Crystal	Symmetry	System	Functional	Average DOS within approximately ±0.2 eV of the Fermi level [states/eV per atom]	Average band velocity magnitude at EF [10⁵ m/s]
hexagonal BaGaGe	P-6m2	keeping the BaAuGe lattice	HSE06	0.405	6.858